{"compound": "hexagonal wurtzite ZnO(0001) surface hydroxylated with 5.6 bridge-bonded OH per nm²", "system": "reaction O-SnMe(NMe2)2* + H2O → O-SnMe(NMe2)(OH)* + HNMe2 (co-reactant's ligand exchange; following O-H* + SnMe(NMe2)3 → O-SnMe(NMe2)2* + HNMe2; the grafted Sn is bonded to one O and one OH of the surface), surface supercell of 1.08 nm²", "method": "transition-state theory on r2SCAN+rVV10", "remark": "this method missed its lab check on barriers; a barrierless path may exist; a higher saddle may lie on the way; the polar slab has an unscreened field; the reference surface relaxed to a lower form; the surface rearranged as it relaxed", "log10(k/s⁻¹) from an intermediate at 100 °C": -1.5, "log10(k/s⁻¹) from an intermediate at 200 °C": 1.7, "log10(k/s⁻¹) from an intermediate at 300 °C": 3.8, "log10(k/s⁻¹) from an intermediate at 400 °C": 5.3}
{"compound": "TiAlN2", "space_group": "I41/amd", "system": "interstitial Nb, an ordered alloy", "method": "r2SCAN", "remark": "not checked against measurements; it pushes an atom of Al off its site", "E_sol(Nb) vs. bulk Nb [eV]": 8.98}
{"compound": "tetragonal vanadium trialuminide (Al₃V)", "space_group": "I4/mmm, No. 139", "system": "defect pair of an interstitial oxygen atom and the aluminum vacancy, V_Al at Wyckoff 4d, D0₂₂ (Al3Ti-type)", "method": "RPBE + defect scattering theory", "remark": "not checked against measurements; only the initial slope, as a whole at.% may add far less; may not be converged with the cell's size; it's magnetic in only some functionals", "isotropic average of the dilute-limit defect resistivity per at.% [μΩ cm per at.%]": 218}
{"compound": "rearranged form of α-cristobalite SiO2(101) with NH2, after adsorbing 0.6 HF per nm²", "system": "reaction HF(g) → HF(surface, split or whole), 1.63 nm² cell", "method": "HSE06//r2SCAN+rVV10", "remark": "not checked against measurements; the surface is metastable, as it has a lower form", "coverage-averaged reaction energy, 0 → this coverage [eV]": -1.10}